Calculated properties

* BaSr2Te3 [P-3m1, #164]: DFT-HSE06 calculated minimum direct energy gap 3.044 eV
* dinickel germanide [P6_3/mmc, #194], under biaxial strain of +2% in the (0001) plane: DFT-r2SCAN density of states within about 0.2 eV of the Fermi energy 0.596 states/eV per atom, energy relative to the unstrained structure 12.03 meV/atom, mean in-plane normal stress in the tension-positive convention 8.116 GPa
* In3GaTe2S2 [Cm]: r²SCAN+rVV10 (remark: doubtful: it includes the strain energy of another functional's geometry) formation energy -0.54 eV/atom
* VPtS3Se [P3m1, #156]: rVV10 V/N 19.8 Å³/atom
* Pt3CuAl2 [P3m1, #156], under biaxial strain of +1.2% in the (0001) plane: EAM (force field) (remark: doubtful: it relaxed to a cell whose proportions differ from the given one's by over 8%; without LO-TO splitting) top zone-centre optical mode 273 cm⁻¹
* VPdNi2Ge2 [P4mm], at 15 GPa: DFT-r2SCAN V/N 12.4 Å³/atom
* CdBeZn2O4 [I-42m, #121]: DFT-PBEsol (remark: without LO-TO splitting) top zone-centre optical mode 676 cm⁻¹
* tungsten thiotetrachloride [P-1, #2], under 1 GPa: DFT (LDA) calculated band gap 1.51 eV
* MgPtIn [F-43m]: DFT-PBEsol elastic Debye temperature θD 200.5 K
* YScInN3 [Imm2, #44], (001) plane strained biaxially by -1.5%, remaining dimensions unchanged: RS-DDH calculated band gap 1.97 eV
* Cd7Se5Te2 [R3m, #160]: DFT-r2SCAN hole effective mass (harmonic mean over directions) 0.325 m_e
* MgSc2Hf [P4/mmm, #123]: DFT (LDA) formation energy -0.04 eV/atom